Computed values

Formula, Case, Theory, Remark, Result
amorphous ternary oxide containing indium and gallium in a mole ratio of 1 to 2, "O atom (of a hydroxyl; neighbours Ga at 1.91 Å (which has 4 O), In at 2.29 Å (6 O), In at 2.33 Å (6 O); H at 0.991 Å; 0.99 Å from the defect) at interstitial H (charge +1; as a hydroxyl; nearest metals Ga at 2.4 Å, Ga at 2.5 Å, In at 2.5 Å, Ga at 2.6 Å and In at 2.8 Å)", LAK on r2SCAN geometries, such values missed their lab check; a learned potential made the glass, ¹⁷O quadrupole coupling C_Q (eQV_zz/h) -5.31 MHz; quadrupole asymmetry parameter η 0.19
amorphous In-Ga-Zn oxide (In:Ga:Zn = 1:3:6), "O atom (bonded to 1 In, 1 Ga and 2 Zn; 3.10 Å from the defect) at an O vacancy holding one H (charge +1; as H on metal; the missing O was bonded to 1 Ga and 3 Zn; nearest metals Ga at 1.7 Å, Zn at 2.0 Å, Zn at 2.1 Å, Zn at 2.6 Å and Zn at 3.4 Å)", LAK on r2SCAN geometries, such values missed their lab check; a learned potential made the glass, ¹⁷O quadrupole coupling C_Q (eQV_zz/h) 3.30 MHz
"In-Ga-Zn oxide (amorphous, 2:1:3 metal atomic ratio)", "O atom (bonded to 1 In, 2 Ga and 1 Zn at 1.83 to 2.40 Å), defect-free, quenched sample 6", r2SCAN meta-GGA, such values missed their lab check; a learned potential made the glass, ¹⁷O quadrupole coupling C_Q (eQV_zz/h) 3.20 MHz; quadrupole asymmetry parameter η 0.86
amorphous ternary oxide containing indium and zinc in a mole ratio of 1 to 5, "O atom (bonded to 4 Zn; 3.09 Å from the defect) at an O vacancy with one H 3.5 Å away (charge -1; as H on metal; the missing O was bonded to 1 In and 3 Zn; the metals nearest to the vacant site are In at 1.6 Å, Zn at 1.9 Å, Zn at 2.6 Å, Zn at 2.6 Å and Zn at 3.0 Å)", r2SCAN meta-GGA, "such values missed their lab check; a learned potential made the glass; metals trap two of the electrons, and in HSE06 such forms are almost never as stable as charge +1; includes a lasting rearrangement of the glass", ¹⁷O quadrupole coupling C_Q (eQV_zz/h) 2.73 MHz; quadrupole asymmetry parameter η 0.40
"In-Ga-Zn oxide (amorphous, 1:1:4 metal atomic ratio)", "O atom (bonded to 2 In and 2 Zn; 3.15 Å from the defect) at an O vacancy with one H 3.0 Å away (charge -1; as H on metal; the missing O was bonded to 1 In and 2 Zn; the metals nearest to the vacant site are In at 1.5 Å, Zn at 1.7 Å, Zn at 2.6 Å, Ga at 3.1 Å and Zn at 3.1 Å)", LAK on r2SCAN geometries, "such values missed their lab check; a learned potential made the glass; metals trap two of the electrons, and in HSE06 such forms are almost never as stable as charge +1", ¹⁷O quadrupole coupling C_Q (eQV_zz/h) 2.64 MHz
"In-Ga-Zn oxide (amorphous, 3:2:1 metal atomic ratio)", "O atom (bonded to 1 In, 1 Ga and 1 Zn; 2.57 Å from the defect) at an O vacancy holding one H (charge -1; as H on metal; the missing O was bonded to 1 In and 2 Ga; nearest metals Ga at 1.8 Å, In at 2.4 Å, Ga at 2.8 Å, In at 3.4 Å and Ga at 3.5 Å)", HSE06 on r2SCAN geometries, "such values missed their lab check; a learned potential made the glass; it may ionize in a larger cell; metals trap two of the electrons, and in HSE06 such forms are almost never as stable as charge +1", ¹⁷O quadrupole coupling C_Q (eQV_zz/h) 6.61 MHz
amorphous ternary oxide containing indium and zinc in a mole ratio of 1 to 1, "O atom (bonded to 2 In and 2 Zn; 2.39 Å from the defect) at an O vacancy with one H 4.2 Å away (charge +1; as H on metal; the missing O was bonded to 3 In and 1 Zn; the metals nearest to the vacant site are In at 2.0 Å, In at 2.3 Å, In at 2.5 Å, Zn at 2.6 Å and Zn at 2.6 Å)", r2SCAN meta-GGA, such values missed their lab check; a learned potential made the glass, ¹⁷O quadrupole coupling C_Q (eQV_zz/h) 1.21 MHz; quadrupole asymmetry parameter η 0.67
amorphous ternary oxide containing gallium and zinc in a mole ratio of 1 to 1, "O atom (bonded to 2 Ga and 1 Zn; 2.70 Å from the defect) at an O vacancy with one H 3.9 Å away (charge -1; as H on metal; the missing O was bonded to 3 Ga; the metals nearest to the vacant site are Ga at 1.3 Å, Ga at 1.5 Å, Zn at 1.8 Å, Zn at 3.2 Å and Zn at 3.3 Å)", r2SCAN meta-GGA, such values missed their lab check; a learned potential made the glass; metals trap two of the electrons, ¹⁷O quadrupole coupling C_Q (eQV_zz/h) 2.87 MHz; quadrupole asymmetry parameter η 0.54
glassy Ga₂O₃, "O atom (bonded to 3 Ga; 2.88 Å from the defect) at an O vacancy holding two H (charge +2; as one H on metal and a hydroxyl; the missing O was bonded to 3 Ga; nearest metals Ga at 1.7 Å, Ga at 2.1 Å, Ga at 2.9 Å, Ga at 3.3 Å and Ga at 3.4 Å)", LAK on r2SCAN geometries, such values missed their lab check; a learned potential made the glass, ¹⁷O quadrupole coupling C_Q (eQV_zz/h) 5.28 MHz
amorphous ternary oxide containing indium and zinc in a mole ratio of 1 to 2, "O atom (bonded to 2 In and 2 Zn; 2.87 Å from the defect) at an O vacancy holding one H (charge +1; as H on metal; the missing O was bonded to 4 Zn; nearest metals Zn at 1.9 Å, Zn at 1.9 Å, Zn at 2.4 Å, Zn at 3.1 Å and Zn at 3.2 Å)", r2SCAN meta-GGA, such values missed their lab check; a learned potential made the glass, ¹⁷O quadrupole coupling C_Q (eQV_zz/h) -2.09 MHz; quadrupole asymmetry parameter η 0.59
amorphous ternary oxide containing gallium and zinc in a mole ratio of 1 to 5, "O atom (bonded to 1 Ga and 3 Zn; 3.62 Å from the defect) at interstitial H (charge -1; as H on metal; nearest metals Zn at 1.8 Å, Zn at 1.8 Å, Zn at 2.6 Å, Zn at 2.8 Å and Zn at 2.8 Å)", HSE06 on r2SCAN geometries, such values missed their lab check; a learned potential made the glass; usually not the lowest form at this charge, ¹⁷O quadrupole coupling C_Q (eQV_zz/h) -3.34 MHz
amorphous In-Ga-Zn oxide (In:Ga:Zn = 1:2:1), "O atom (bonded to 2 In, 1 Ga and 1 Zn; 2.95 Å from the defect) at an O vacancy holding one H (charge +1; as H on metal; the missing O was bonded to 1 In, 1 Ga and 1 Zn; nearest metals Zn at 2.0 Å, Ga at 2.0 Å, In at 2.9 Å, Ga at 3.1 Å and Ga at 3.2 Å)", r2SCAN meta-GGA, such values missed their lab check; a learned potential made the glass, ¹⁷O quadrupole coupling C_Q (eQV_zz/h) 4.69 MHz; quadrupole asymmetry parameter η 0.12
amorphous ternary oxide containing indium and gallium in a mole ratio of 1 to 5, "O atom (of a hydroxyl; neighbours Ga at 1.87 Å (which has 4 O), Ga at 1.99 Å (5 O); H at 0.969 Å; 0.97 Å from the defect) at interstitial H (charge +1; as a hydroxyl; nearest metals Ga at 2.4 Å, Ga at 2.5 Å, Ga at 2.6 Å, Ga at 3.0 Å and Ga at 3.4 Å)", HSE06 on r2SCAN geometries, "such values missed their lab check; a learned potential made the glass; the sign means little, as η is near 1", ¹⁷O quadrupole coupling C_Q (eQV_zz/h) 6.93 MHz; quadrupole asymmetry parameter η 0.94
amorphous ternary oxide containing gallium and zinc in a mole ratio of 5 to 1, "O atom (bonded to 3 Ga at 1.84 to 1.86 Å) (the lower in coupling of 2 such), defect-free, quenched sample 6", r2SCAN meta-GGA, such values missed their lab check; a learned potential made the glass, ¹⁷O quadrupole coupling C_Q (eQV_zz/h) 6.07 MHz; quadrupole asymmetry parameter η 0.27
amorphous In-Ga oxide (In:Ga = 2:1), "O atom (bonded to 2 In and 1 Ga at 1.81 to 2.12 Å), defect-free, quenched sample 7", r2SCAN meta-GGA, such values missed their lab check; a learned potential made the glass, ¹⁷O quadrupole coupling C_Q (eQV_zz/h) 5.39 MHz; quadrupole asymmetry parameter η 0.09
"In-Ga-Zn oxide (amorphous, 2:3:1 metal atomic ratio)", "O atom (bonded to 1 In, 2 Ga and 1 Zn; 2.59 Å from the defect) at interstitial H (charge +1; as a hydroxyl; nearest metals Zn at 2.3 Å, Zn at 2.4 Å, Ga at 2.4 Å, Ga at 2.5 Å and In at 3.0 Å)", LAK on r2SCAN geometries, such values missed their lab check; a learned potential made the glass, ¹⁷O quadrupole coupling C_Q (eQV_zz/h) 1.77 MHz
"In-Ga-Zn oxide (amorphous, 10:1:1 metal atomic ratio)", "O atom (bonded to 4 In at 2.09 to 2.33 Å), defect-free, quenched sample 5", HSE06 on r2SCAN geometries, such values missed their lab check; a learned potential made the glass, ¹⁷O quadrupole coupling C_Q (eQV_zz/h) -2.40 MHz
"In-Ga-Zn oxide (amorphous, 1:4:1 metal atomic ratio)", "O atom (bonded to 1 In, 1 Ga and 1 Zn at 1.82 to 2.08 Å), defect-free, quenched sample 8", r2SCAN meta-GGA, such values missed their lab check; a learned potential made the glass, ¹⁷O quadrupole coupling C_Q (eQV_zz/h) 4.83 MHz; quadrupole asymmetry parameter η 0.43
amorphous ternary oxide containing gallium and zinc in a mole ratio of 2 to 1, "O atom (bonded to 2 Ga and 1 Zn; 3.34 Å from the defect) at interstitial H (charge -1; as H on metal; nearest metals Ga at 1.6 Å, Zn at 2.1 Å, Zn at 2.8 Å, Ga at 2.9 Å and Zn at 3.5 Å)", r2SCAN meta-GGA, such values missed their lab check; a learned potential made the glass; usually not the lowest form at this charge; includes a lasting rearrangement of the glass, ¹⁷O quadrupole coupling C_Q (eQV_zz/h) 3.42 MHz; quadrupole asymmetry parameter η 0.19
amorphous ternary oxide containing gallium and zinc in a mole ratio of 1 to 2, "O atom (bonded to 1 Ga and 3 Zn; to 1 Ga and 2 Zn without the defect; 3.41 Å from the defect) at interstitial H (charge -1; as H on metal; nearest metals Zn at 1.6 Å, Zn at 1.6 Å, Ga at 3.0 Å, Zn at 3.5 Å and Zn at 3.6 Å)", LAK on r2SCAN geometries, such values missed their lab check; a learned potential made the glass; usually not the lowest form at this charge; includes a lasting rearrangement of the glass, ¹⁷O quadrupole coupling C_Q (eQV_zz/h) 5.01 MHz
glassy In₂O₃, "O atom (bonded to 3 In at 2.06 to 2.14 Å) (the lower in coupling of 2 such), defect-free, quenched sample 6", HSE06 on r2SCAN geometries, such values missed their lab check; a learned potential made the glass, ¹⁷O quadrupole coupling C_Q (eQV_zz/h) 4.24 MHz
amorphous ternary oxide containing indium and gallium in a mole ratio of 1 to 1, "O atom (bonded to 3 Ga; 2.75 Å from the defect) at an O vacancy holding two H (charge 0; as two H on metals; the missing O was bonded to 3 Ga; nearest metals Ga at 1.6 Å, Ga at 2.1 Å, Ga at 2.4 Å, In at 3.3 Å and Ga at 3.4 Å)", HSE06 on r2SCAN geometries, such values missed their lab check; a learned potential made the glass; includes a lasting rearrangement of the glass, ¹⁷O quadrupole coupling C_Q (eQV_zz/h) 6.25 MHz
"In-Ga-Zn oxide (amorphous, 5:1:6 metal atomic ratio)", "O atom (bonded to 1 In and 3 Zn; 3.72 Å from the defect) at interstitial H (charge +1; as a hydroxyl; nearest metals Zn at 2.4 Å, Zn at 2.4 Å, In at 2.6 Å, Ga at 2.7 Å and In at 2.9 Å)", LAK on r2SCAN geometries, such values missed their lab check; a learned potential made the glass, ¹⁷O quadrupole coupling C_Q (eQV_zz/h) 1.29 MHz
"In-Ga-Zn oxide (amorphous, 3:1:2 metal atomic ratio)", "O atom (bonded to 3 In and 1 Ga; 3.41 Å from the defect) at interstitial H (charge -1; as H on metal; nearest metals Ga at 1.7 Å, In at 1.9 Å, In at 2.3 Å, Zn at 3.2 Å and Ga at 3.5 Å)", HSE06 on r2SCAN geometries, "such values missed their lab check; a learned potential made the glass; usually not the lowest form at this charge; the sign means little, as η is near 1", ¹⁷O quadrupole coupling C_Q (eQV_zz/h) -2.87 MHz
"In-Ga-Zn oxide (amorphous, 2:1:2 metal atomic ratio)", "O atom (of a hydroxyl; neighbours Zn at 1.92 Å (which has 4 O), In at 2.46 Å (4 O), In at 2.59 Å (6 O); H at 0.992 Å; 0.99 Å from the defect) at interstitial H (charge -1; as a hydroxyl; nearest metals Zn at 2.5 Å, In at 2.8 Å, In at 3.0 Å, In at 3.1 Å and Zn at 3.2 Å)", HSE06 on r2SCAN geometries, "such values missed their lab check; a learned potential made the glass; metals trap two of the electrons, and in HSE06 such forms are almost never as stable as charge +1", ¹⁷O quadrupole coupling C_Q (eQV_zz/h) -4.53 MHz; quadrupole asymmetry parameter η 0.83
amorphous In-Zn oxide (In:Zn = 2:1), "O atom (bonded to 1 In and 3 Zn; 3.43 Å from the defect) at an O vacancy (charge +2; the missing O was bonded to 4 In; nearest metals In at 2.4 Å, In at 2.5 Å, In at 2.5 Å, In at 2.7 Å and Zn at 3.5 Å)", r2SCAN meta-GGA, "such values missed their lab check; a learned potential made the glass; the sign means little, as η is near 1", ¹⁷O quadrupole coupling C_Q (eQV_zz/h) 1.46 MHz; quadrupole asymmetry parameter η 0.93
amorphous In-Zn oxide (In:Zn = 1:3), "O atom (bonded to 2 In and 2 Zn; 3.32 Å from the defect) at interstitial H (charge -1; as a hydroxyl; nearest metals Zn at 2.3 Å, Zn at 2.4 Å, Zn at 2.4 Å, In at 2.7 Å and Zn at 2.8 Å)", HSE06 on r2SCAN geometries, "such values missed their lab check; a learned potential made the glass; it may ionize in a larger cell; metals trap two of the electrons, and in HSE06 such forms are almost never as stable as charge +1; includes a lasting rearrangement of the glass", ¹⁷O quadrupole coupling C_Q (eQV_zz/h) 2.46 MHz
a-InGaZnO₄ obtained at a quenching rate of 3 K ps⁻¹, "O atom (bonded to 3 In and 1 Ga at 1.96 to 2.26 Å), defect-free, quenched sample 6", HSE06 on r2SCAN geometries, such values missed their lab check; a learned potential made the glass, ¹⁷O quadrupole coupling C_Q (eQV_zz/h) 3.60 MHz
"In-Ga-Zn oxide (amorphous, 4:2:3 metal atomic ratio)", "O atom (bonded to 2 In and 1 Ga; 2.80 Å from the defect) at an O vacancy (charge +2; the missing O was bonded to 4 In; nearest metals In at 2.3 Å, In at 2.5 Å, In at 2.6 Å, Zn at 3.2 Å and In at 3.4 Å)", HSE06 on r2SCAN geometries, such values missed their lab check; a learned potential made the glass, ¹⁷O quadrupole coupling C_Q (eQV_zz/h) 3.27 MHz
amorphous ternary oxide containing indium and zinc in a mole ratio of 5 to 1, "O atom (bonded to 3 In at 2.06 to 2.16 Å), defect-free, quenched sample 4", r2SCAN meta-GGA, such values missed their lab check; a learned potential made the glass, ¹⁷O quadrupole coupling C_Q (eQV_zz/h) 4.87 MHz; quadrupole asymmetry parameter η 0.76
"In-Ga-Zn oxide (amorphous, 3:1:1 metal atomic ratio)", "O atom (bonded to 4 In; 3.22 Å from the defect) at interstitial H (charge -1; as a hydroxyl; nearest metals Zn at 2.5 Å, Ga at 2.7 Å, In at 2.7 Å, Zn at 2.7 Å and In at 2.9 Å)", LAK on r2SCAN geometries, "such values missed their lab check; a learned potential made the glass; it may ionize in a larger cell; metals trap two of the electrons, and in HSE06 such forms are almost never as stable as charge +1", ¹⁷O quadrupole coupling C_Q (eQV_zz/h) 1.97 MHz